Calculated properties

- a Si vacancy with added 2 H near the interface of SiO2 on the polar faces of 4H-SiC, 0.7 Å into the 4H-SiC from interface 1, the Si face, (0001), of 4H-SiC against SiO2: hybrid DFT (HSE06) (remark: one site in one model; a broken-symmetry spin state; this method missed its lab check) transition level above valence band of 4H-SiC (0/-1) 1.27 eV